| crystal | space group | case | functional | remark | result | measured |
|---|---|---|---|---|---|---|
| YHfGe | P4/nmm | - | vdW-DF-cx | - | DOS near E_F (about ±0.2 eV) 0.803 states/eV per atom | - |
| TiAu₂ | I4/mmm | - | PBEsol | - | DOS near E_F (about ±0.2 eV) 0.617 states/eV per atom; ⟨v_F⟩ 2.037 10⁵ m/s; spin polarisation of the electronic states near the Fermi level 30.50 %; largest local magnetic moment (spin contribution) 0.240 μ_B | - |
| Ti₃C₂N | P-3m1 | +1.6% [1-100] uniaxial strain | r²SCAN | - | DOS near E_F (about ±0.2 eV) 0.223 states/eV per atom; elastic strain energy 3.871 meV per atom; σ_uniaxial (tensile > 0) 7.807 GPa | - |
| Y₂Ni₂Ga | Immm | - | LDA | - | DOS near E_F (about ±0.2 eV) 0.689 states/eV per atom | - |
| Cu₃AgIn | Cm | - | LDA | - | DOS near E_F (about ±0.2 eV) 0.274 states/eV per atom | - |
| La₂Ni₄ZnGe₃ | P-4m2 | using the La₂Rh₄ZnGe₃ cell parameters | r²SCAN | - | DOS near E_F (about ±0.2 eV) 0.706 states/eV per atom | - |
| InAl₂P₃ | Immm | - | LDA | - | DOS near E_F (about ±0.2 eV) 0.434 states/eV per atom | - |
| ZrAu₂Ga | Fm-3m | using the ZrCu₂Ga cell parameters | PBEsol | - | DOS near E_F (about ±0.2 eV) 0.301 states/eV per atom; unscreened plasma energy averaged over polarisation directions 6.074 eV; product of resistivity and electron mean free path, averaged over directions 11.79 10⁻¹⁶ Ω m² | - |
| InAl3As4 | I4/mmm | - | SCAN | - | DOS near E_F (about ±0.2 eV) 0.459 states/eV per atom | - |
| IrCuZnGa | I-4m2 | - | r²SCAN | - | DOS near E_F (about ±0.2 eV) 0.292 states/eV per atom; ⟨v_F⟩ 7.631 10⁵ m/s | - |
| RbAs | Cmcm | - | LDA | - | DOS near E_F (about ±0.2 eV) 0.366 states/eV per atom | - |
| Nb₃Se₂Te₄ | P3m1 | - | LDA | - | DOS near E_F (about ±0.2 eV) 1.005 states/eV per atom | - |
| SrAu₅ | P6/mmm | using the SrPt₅ cell parameters | BEEF-vdW | - | DOS near E_F (about ±0.2 eV) 0.410 states/eV per atom | - |
| ZrZn | P4/mmm | - | WC | - | DOS near E_F (about ±0.2 eV) 0.298 states/eV per atom; ρ_0λ along c 53.46 10⁻¹⁶ Ω m² | - |
| AgTeF₆ | Fm-3m | +1.6% (111) biaxial strain | vdW-DF-cx | - | DOS near E_F (about ±0.2 eV) 0.166 states/eV per atom; elastic strain energy 0.586 meV per atom; mean in-plane normal stress in the tension-positive convention 0.315 GPa | - |
| BaCaAgAu₂ | I-4m2 | - | r²SCAN | - | DOS near E_F (about ±0.2 eV) 0.454 states/eV per atom; unscreened plasma energy averaged over polarisation directions 4.095 eV; bare in-plane plasma frequency ω_p,ab 3.526 eV; Drude plasma frequency for light polarized along c 5.044 eV; product of resistivity and electron mean free path, averaged over directions 20.39 10⁻¹⁶ Ω m²; in-plane ρλ product 26.22 10⁻¹⁶ Ω m² | - |
| Mg₂CoSn | P6₃/mmc | [11-20] axis strained by +2%, remaining dimensions unchanged | r2SCAN+rVV10 | - | DOS near E_F (about ±0.2 eV) 0.582 states/eV per atom; elastic strain energy 3.960 meV per atom; σ_uniaxial (tensile > 0) 3.236 GPa | - |
| BaMgAl₃ | I-4m2 | - | WC | - | DOS near E_F (about ±0.2 eV) 0.367 states/eV per atom | - |
| MoNb6In | Pm-3 | - | PBEsol | doubtful | DOS near E_F (about ±0.2 eV) 0.737 states/eV per atom | - |
| Rh₅Cd | P4/mmm | +1.2% [110] uniaxial strain | WC | - | DOS near E_F (about ±0.2 eV) 1.342 states/eV per atom | - |
| La2NiGa | R3m | - | r2SCAN+SOC | - | DOS near E_F (about ±0.2 eV) 0.989 states/eV per atom; ⟨v_F⟩ 2.416 10⁵ m/s | - |
| BaMgAl2Si | Imm2 | - | HSEsol+SOC | - | DOS near E_F (about ±0.2 eV) 0.207 states/eV per atom | - |
| BaAuZn₂ | R3m | - | WC | - | DOS near E_F (about ±0.2 eV) 0.544 states/eV per atom; ⟨v_F⟩ 5.679 10⁵ m/s | - |
| Co (cobalt) | Pm-3n | - | HSE12 | - | DOS near E_F (about ±0.2 eV) 0.312 states/eV per atom; spin polarisation of the electronic states near the Fermi level -37.18 %; largest local magnetic moment (spin contribution) 2.257 μ_B | Co (P63/mmc): ordered moment = 1.72 μB (for Co, 0 K, neutron diffraction) |